{"compound": "BOC(CF3)(CHC(CF3)(O))* dissociation to B* + hfac* on the (211) facet of rhodium", "system": "hfac: hexafluoroacetylacetonate", "method": "optB88-vdW//rev-vdW-DF2", "remark": "not checked against measurements", "reaction energy with each species adsorbed separately [eV]": 0.62}
{"compound": "bond-breaking step that turns adsorbed CHCHCH into adsorbed CHCHC plus hydrogen adatom on Hf/N-terminated HfN(100)", "method": "optB88-vdW//rev-vdW-DF2", "remark": "not checked against measurements; the program warned about an electronic state", "reaction energy with each species adsorbed separately [eV]": 0.69}